First-principles data

[scalar-relativistic r2SCAN] La–Hg pair (neutral atoms, isolated), in the lowest electronic state located: highest occupied orbital energy (2.6 Å apart) = -3.34 eV, highest occupied orbital energy (2.8 Å apart) = -3.37 eV, highest occupied orbital energy (3 Å apart) = -3.40 eV